Computed values

ReW3MoS9Te (space group Cm)
functional: HSEsol
remark: doubtful
theoretical band gap: 0.29 eV